Computed values

Within PBEsol, the band of the C-H stretch of CH3 bonded to N (one mode per cell) at the reacting site after the step O-H* + HfCp(NMe2)3 → O-Hf(NMe2)3* + CpH on α-cristobalite SiO2(101) with 4.9 single silanols per nm² (1.6 nm² cell) (remark: the product may have lower forms) is found to have a d_avg of the bonds involved in the stretching mode of 1.100 angstrom.
The band of the symmetric Si-C stretch of CH3 bonded to Si (one mode per cell) at the reacting site after the step O-H* + SiMe3(NMe2) → O-SiMe3* + HNMe2 on amorphous InGaZnO4 surface model (OH coverage = 6.9 nm⁻²) (in-plane cell area of 1.2 nm²) was studied in rev-vdW-DF2 (remark: one small patch, and a learned potential made the glass; the product may have lower forms), where its d_avg of the bonds involved in the stretching mode equals 1.881 angstrom.